First-principles data

Compound & Space group & Functional & Band gap by HSE06 with spin-orbit coupling [eV] & Inversion energy by HSE06 (negative if inverted) [eV] \\
\hline
Pb2Bi2Po2S3 & P-3m1, No. 164 & HSE06 with spin-orbit coupling & 0.00 & -0.58 \\
MgPdTe & F-43m, No. 216 & HSE06 with spin-orbit coupling & 0.00 & -1.31 \\